Computed values

Formula; Symmetry; Case; Theory; Remark; Result
inverse spinel Zn2SnO4; P4122; Mg atom occupying a Sn lattice site (MgSn); DD-RSH-CAM; the host's gap may be too wide; "(2-/0) defect level above the top of the valence band 2.73 eV; (2-/0) defect level below the bottom of the conduction band 2.05 eV"
bare hexagonal La2O3(0001); -; ordered monolayer of the carboxylic acid C11H5F17O2 (R-COOH → RCOO* + H*, R = 1H,1H,2H,2H-perfluorodecyl, H* on a surface anion), 2.49 × 10¹⁴ molecules/cm², 1 per cell; rev-vdW-DF2; "this kind of calculation missed its lab check; includes a rearrangement of the surface"; z_max(molecules) − z_max(uncoated surface), excluding H atoms 10.9 Å
clean Ni(111); -; ordered monolayer of the thiol C8H18S (R-SH → RS* + ½ H2, R = octyl), 3.85 × 10¹⁴ molecules/cm², 1 per cell; rev-vdW-DF2; -; "gauche defect count of the molecular tails 0 per cell; average number of bonds formed with the substrate 3 per molecule; average length of the bonds between the molecule's sulfur and surface nickel 2.36 Å"
V_Ga near the SiO2/GaN interface on the polar faces of GaN; -; d = 6.0 Å from interface 1 into GaN, (0001) Ga-face of GaN abutting SiO2, NN: 4 N; HSE06; one site in one model; "net spin polarization N↑ − N↓ in charge state -1 2 μ_B; shortest N···N separation across the vacancy, charge state -1 3.36 Å; Hirshfeld spin moment of the N atom carrying the most spin, charge state -1 0.73 μ_B"
non-crystalline GeS2; -; one CO molecule, most favorable site in one cell, center to nearest glass atom 3.3 Å before insertion, shortest contact after insertion 3.17 Å for C–S; rev-vdW-DF2 on r2SCAN+rVV10 geometries; "not checked against measurements; a learned potential made the glass"; solution energy E_sol (gas-phase reference, negative = bound) -0.25 eV
rutile (TiO2); -; Ni atom occupying a Ti lattice site (NiTi), overall spin moment 2 μB when the defect charge is +2, 1 μB when it is +1; DD-r2SCAN; "the same atoms are lower as another defect; the spin is unsure; one charge is never the lowest (negative U); depends on the cell's size; the host also self-traps holes; such values missed their lab check"; vertical photoionization energy for hole emission from charge state +2 1.52 eV
a free-standing (101) film of 5 cation layers cut from tetragonal (P42/nmc) HfO2; -; indexed on a 3.6 × 3.6 × 5.2 Å cell, with 2 × (O replaced by 2 F) on each face per 45 Å² cell; r2SCAN+rVV10; "not checked against measurements; the bare film is only metastable; it may have no barrier to the lower form; only metastable"; "reaction energy ΔE_r of the pristine film with HF, releasing H2O, per O replaced by 2 F (negative if favourable) -2.290 eV; shift in bulk-based ionization potential from the bare-slab value (averaged over both surfaces) 1.53 eV"
oxygen ingress at the (10-11) face of ruthenium; -; 1.5 O/nm², most stable site at depth ≤ 2.15 Å → most stable site at 2.15–4.3 Å depth; BEEF-vdW on rescaled rev-vdW-DF2 geometries; the same calculation in rev-vdW-DF2 missed its lab check; overall electronic energy barrier (w/o ZPVE) 2.15 eV
the reaction Ti(N(CH3)2)3(Cp)* → Ti(N(CH3)2)3* + (Cp)* on Si-terminated C54-TiSi2(111) precovered with 3.3 N(CH3)2 per nm²; -; 1.82 nm² cell; harmonic transition-state theory on r2SCAN+rVV10//rev-vdW-DF2; "the same calculation in rev-vdW-DF2 missed its lab check on clean surfaces' barriers; may be too fast, as any rise to the separated fragments isn't counted"; "log10 k_f(200 °C) in s⁻¹ -14.2; log10 k_f(300 °C) in s⁻¹ -9.7; log10 k_f(400 °C) in s⁻¹ -6.5; log10(reaction probability per collision from the gas) at 300 °C, site blocking by the layer ignored -22.0"
amorphous SiO2 with a surface OH density of 4.1 nm⁻²; -; "band of the symmetric Si-C stretch of CH3 bonded to Si (mixed with the motion of the slab's own bonds; symmetric Si-O stretch of O bonded to two Si; one mode per cell) at the reacting site after the step O-H* + SiMe3(NMe2) → O-SiMe2(NMe2)* + CH4, cell covering 1.5 square nanometres"; r2SCAN+rVV10; "one small patch, and a learned potential made the glass; the product may have lower forms"; mean length of the bonds involved in the stretch 1.852 Å
Ru2Si; Pnma; free-standing [001] NW (diameter 0.58 nm), 15 atoms per unit cell, composition Ru10Si5; r2SCAN; "partly reconstructed from the ideal cut; magnetic here, unlike the bulk, perhaps spuriously; functionals differ widely on its moments"; "largest atomic moment, m_max 0.66 μ_B; minimum local magnetic moment (negative if antiparallel to the largest) -0.56 μ_B; net total of the atom-resolved magnetic moments (15-atom cell) 1.80 μ_B"
amorphous mixed oxide of indium, gallium and zinc in the atomic proportions 10:1:1; -; "O atom (bonded to 3 In and 1 Zn; 2.81 Å from the defect) at interstitial H (charge -1; as H on metal; nearest metals Zn at 1.8 Å, In at 1.9 Å, In at 2.9 Å, In at 3.3 Å and In at 3.4 Å)"; HSE06 on r2SCAN geometries; "such values missed their lab check; a learned potential made the glass; the structure isn't a minimum in HSE06; usually not the lowest form at this charge"; C_Q(¹⁷O) 1.99 MHz
splitting of Al(C2H5)2Cl* into Al(C2H5)Cl* and C2H5* on the NiAl(100) surface with aluminum as the outermost layer; -; -; harmonic transition-state theory on RPBE//rev-vdW-DF2; -; "log10 k_f(200 °C) in s⁻¹ 11.0; log10 k_f(300 °C) in s⁻¹ 11.3; log10 k_f(400 °C) in s⁻¹ 11.5; log10 of the backward rate constant in site⁻¹ s⁻¹ at 300 °C and unit coverages 4.4; log10 of the reaction probability per gas-surface collision at 300 °C 0.0"
c-SrTiO3:Sn (Pm-3m) with Sn_Ti on 6.25% of Ti sites, 1.0×10²¹ cm⁻³; -; neutral dopants in a periodic supercell, undoped r2SCAN lattice parameters, without SOC; TASK on r2SCAN geometries; not checked against measurements; calculated band gap E_g of the undoped host 2.707 eV
Si-O bond cleavage of Si(OH)F2-OH by aqueous HF together with HCl; -; microsolvated by 3 additional H2O, c(preassociated etchant) = 1 mol/L, associative path; r2SCAN-D4/SMD//B3LYP-D4; this method missed its lab check; "G_rel of the reactant complex (RC) at 25 °C, with the infinitely separated reactants set to zero 11.1 kJ/mol; G_rel of the Si–F bond-forming, H-transfer transition state TS1 (25 °C, zero at separated reactants) 37.4 kJ/mol; Gibbs free energy at 25 °C of adduct intermediate Int1 referenced to the infinitely separated reactants 12.0 kJ/mol; ΔG of TS2 vs. separated reactants (H transfer, 25 °C) 23.0 kJ/mol; Gibbs free energy change from the separated reactants to the second intermediate, an adduct, at 25 °C 6.3 kJ/mol; ΔG(separated reactants → Si-O cleavage TS3) at 25 °C 20.2 kJ/mol"
Se vacancy (V_Se) close to the interface between amorphous Al2O3 and the underlying monolayer WSe2; -; depth 1.6 Å in the WSe2 monolayer from interface 1, 3 W neighbours; HISS; "one site in one model; one charge is only metastable; includes a wider rearrangement of the stack; the same calculation in HSE06 missed its lab check"; ε(-1/-2) − E_VBM (monolayer WSe2) 1.93 eV